Calculated properties

With r²SCAN+rVV10, we obtain for a surface Ru atom (bonded to O and 9 Ru, and to Mo of the adsorbate; 1.2 Å below the adsorbate-free surface's top heavy atom; one of 3 alike) beside reacted MoCl5 (split into Cl4Mo (on Ru) and Cl (on Ru)) on O-precovered Ru(0001) (0.25 ML, hcp sites, 2×2) (coverage 0.99 per nm²) (remark: other products may be lower) a Ru-O bond distance of 1.99 Å, a smallest bonded Ru–Ru distance of 2.51 Å, a longest Ru-Ru bond distance of 2.88 Å and a ruthenium–molybdenum bond distance to the adsorbate of 2.66 Å.